Calculated properties

Task: estimate the result of a mean-field microkinetic model on rev-vdW-DF2 (worse than guessing on published processes) for the thermal MoSi2 ALD cycle MoI4/purge/SiH4/purge on Si-terminated hex-MoSi2(10-11) (doses: 10 Pa for 2 s then 100 Pa for 10 s, with 5 s purges) (remark: this model missed its lab check; growth from the precursor alone may be false; whether it grows is reversed if a metal atom can join or leave the film with one halogen; saturation is unsure, as dense layers rebuild the surface; unlimited, CVD-like growth from an endless supply of gas, with solid MoI2 favoured; the amount may depend on the film's assumed reach).
Answer: net Mo growth per cycle (200 °C) 20 atoms/nm² and net Si growth per cycle (200 °C) 39 atoms/nm²

Task: estimate the r²SCAN result for an O atom (bonded to 2 In and 1 Ga; 3.25 Å from the defect) at an O vacancy holding one H (charge +1; as H on metal; the missing O was bonded to 1 In, 1 Ga and 1 Zn; nearest metals In at 1.7 Å, Zn at 2.1 Å, Ga at 2.4 Å, In at 3.2 Å and In at 3.4 Å) in amorphous In-Ga-Zn-O (In:Ga:Zn = 2:3:1) (remark: not checked against measurements; a learned potential made the glass; includes a lasting rearrangement of the glass; without the cell's charged background, about 0.2 eV higher per unit of positive charge; with the core hole its sign may differ).
Answer: initial-state O 1s binding-energy shift (relative to its element's mean in the defect-free film) -0.21 eV and initial-state O 1s binding-energy shift (relative to the same atom without the defect) -0.24 eV

Task: estimate the r2SCAN+rVV10 result for wurtzite ZnO with Na on 8.33% of the cation sites and Ga on 8.33% of the cation sites (stress-free, one quasi-random Zn40Na4Ga4O48 cell, uniform polarization reversal through the layered hexagonal structure) (remark: this method missed its lab check; real films switch at far lower fields).
Answer: intrinsic coercive field from the path's steepest slope (forward) 14.4 MV/cm and intrinsic coercive field from the path's steepest slope (backward) 13.6 MV/cm

Task: estimate the r2SCAN-D4/SMD//B3LYP-D4 result for HF-induced splitting of SiF3-OSiH3 (SiO2 model cluster) at its Si–O bond under aqueous conditions (4 additional explicit water molecules, 1 M etchant, associative mechanism) (remark: this method missed its lab check; the change with temperature is unreliable).
Answer: log10 of the Eyring rate per bond in s⁻¹ (80 °C, 1 mol/L of etchant) 8.3

Q: What does r2SCAN ΔSCF give for an O atom (neighbours Zn at 1.92 Å (which has 4 O), Zn at 1.95 Å (4 O), Zn at 2.05 Å (3 O), Zn at 2.05 Å (4 O); 3.59 Å from the defect) at an O vacancy holding one H (charge -1; as H on metal; the missing O was bonded to 4 Zn; nearest metals Zn at 1.9 Å, Zn at 2.0 Å, Zn at 2.1 Å, Zn at 2.2 Å and Zn at 3.4 Å) in a-GaZnO (Ga:Zn = 1:5) (remark: not checked against measurements; a learned potential made the glass; it may ionize in a larger cell; metals trap two of the electrons, and in HSE06 such forms are almost never as stable as charge +1; without the cell's charged background, about 0.2 eV higher per unit of positive charge)?
A: The core-level O 1s binding-energy shift (relative to its element's mean in the defect-free film) is -0.47 eV.

Task: estimate the LAK on r2SCAN geometries result for an O atom (bonded to 1 In, 1 Ga and 1 Zn; 3.71 Å from the defect) at interstitial H (charge -1; as a hydroxyl; nearest metals Ga at 2.3 Å, Zn at 2.5 Å, Ga at 2.5 Å, Ga at 2.8 Å and Zn at 3.0 Å) in amorphous In-Ga-Zn-O (In:Ga:Zn = 1:1:2) (remark: such values missed their lab check; a learned potential made the glass; metals trap two of the electrons, and in HSE06 such forms are almost never as stable as charge +1; includes a lasting rearrangement of the glass; the sign means little, as η is near 1).
Answer: quadrupole coupling C_Q of ¹⁷O 5.25 MHz

Q: What does r2SCAN+rVV10 give for a C atom (bonded to 3 H and In; one of 3 alike) of intact adsorbed InMe3 on non-crystalline Si2N2O with 1.7 NH2, 3.4 OH and 3.4 NH terminations per nm² (coverage = 0.85/nm2) (remark: one small patch, and a learned potential made the glass; the surface is metastable, as it has a lower form)?
A: The shortest bond length C-H is 1.09 Å, the longest bond length C-H is 1.10 Å, the bond length C-In is 2.19 Å and the height above the adsorbate-free surface's top heavy atom is 0.9 Å.

Task: estimate the r2SCAN-D4//ωB97X-D3(BJ) result for gaseous Mo(iPrCp)2 (name: bis(isopropylcyclopentadienyl)molybdenum).
Answer: adiabatic electron affinity 0.56 eV

Q: What does binary-encounter-Bethe (BEB) theory on G0W0 levels//ωB97X-D3(BJ) give for gaseous SnMe3(vinyl) (name: trimethyl(vinyl)tin) (remark: this method missed its lab check)?
A: The peak total electron-impact ionization cross section is 19.5 Å².

Q: What does r2SCAN+rVV10 give for the reaction Si-C + CH3OH → Si-OCH3 + H-C of one molecule with one Si-C bond in amorphous SiOCN network in which 11% of the atoms are hydrogen (simulation cell Si40O40N18C10H14) (at one 1.88 Å bond picked as typical, with the attacked Si bonded to 2 O, 1 N and 1 C, and the leaving C to 2 H and 2 Si at angles of 106°, 106° and 129° to the bond, with the molecule beside it, before it reacts) (remark: the glass is a bond-switching model)?
A: The distance from the attacked Si to the leaving C is 1.89 Å, the distance from the attacked Si to the molecule's O is 5.07 Å, the distance from the molecule's O to the transferred H is 0.97 Å and the distance from the leaving C to the transferred H is 5.69 Å.

Task: estimate the optB88-vdW//rev-vdW-DF2 result for the reaction Al(N(CH3)2)(Me-amd)* → Al(Me-amd)* + N(CH3)2* on Al-terminated Ni2Al3(10-11) (Me-amd: N,N'-dimethylacetamidinate) (remark: the same calculation in rev-vdW-DF2 missed its lab check).
Answer: activation barrier from the adsorbed reactant 0.67 eV

Q: What does LDA give for lanthanum-substituted tetragonal HfO2 (P42/nmc) with a cation doping level of 6.25%, a compensating vacancy concentration of 1.56% of O sites and sequential dopant filling of adjacent cation layers parallel to (010) of the ferroelectric phase (supercell of Hf30La2O63, σ_ij = 0 for all components) (remark: the same calculation in r2SCAN+rVV10 missed its lab check; the tetragonal cell is distorted, and is tetragonal only on average)?
A: The mean static permittivity (at fixed strain) is 28.8, the lowest principal static permittivity (at fixed strain) is 25.6, the middle principal static permittivity (at fixed strain) is 28.9 and the highest principal static permittivity (at fixed strain) is 32.0.

Q: What does HSE06 give for Sn on In's site next to interstitial O in bixbyite In2O3 (space group Ia-3) (charge 0, spin 1/2, on the In site with 6 O at a mean 2.19 Å, about C1 symmetry, nucleus: In with 6 O at 2.09 to 2.21 Å, 3.84 Å from the atom with the most spin) (remark: this charge is never the stable one; the isotropic part lacks core polarization)?
A: The isotropic ¹¹⁵In hyperfine coupling a is -41.2 MHz and the axial ¹¹⁵In hyperfine coupling b (A∥ = a + 2b) is 3.82 MHz.

Task: estimate the transition-state theory with Eckart tunneling on PW6B95-D3(BJ)//ωB97X-D3(BJ) result for HfH(CH3O)3 + SiH4 → HfH2(CH3O)2 + SiH3OCH3 (gas-phase ligand exchange) (remark: not checked against measurements).
Answer: log10 of the rate constant in cm³ molecule⁻¹ s⁻¹ (100 °C, high-pressure limit) -22.0, log10 of the rate constant in cm³ molecule⁻¹ s⁻¹ (200 °C, high-pressure limit) -19.2, log10 of the rate constant in cm³ molecule⁻¹ s⁻¹ (300 °C, high-pressure limit) -18.0 and log10 of the rate constant in cm³ molecule⁻¹ s⁻¹ (400 °C, high-pressure limit) -17.2

Task: estimate the rev-vdW-DF2 result for the reaction SiH3Cl* → SiH3* + Cl* on Ni/Si-terminated NiSi(111) precovered with 1.3 iPr-amd per nm² (1.54 nm² cell, iPr-amd: N,N'-diisopropylacetamidinate) (remark: this method missed its lab check on clean surfaces' barriers; the clean surface was searched harder than the layer; only an estimate, as no saddle converged; the clean surface's cell may differ in width; it binds differently on the clean surface).
Answer: energy of the transition state less that on the clean surface, both relative to the gas -0.41 eV

Q: What does PBEsol give for a kink in a ledge lying along [011] on the (100) surface plane of Rh (space group Fm-3m) (unreconstructed, from vicinal (29 -5 3), kink spacing 10.7 Å, terrace width 9.7 Å, averaged over Rh atoms with coordination number 8 (cutoff 3.20 Å))?
A: The outward displacement from the bulk site (normal to the vicinal surface) is -0.08 Å, the mean change in its bond lengths from the bulk is -1.3 % and the centre of its occupied d states (relative to the Fermi level) is -2.43 eV.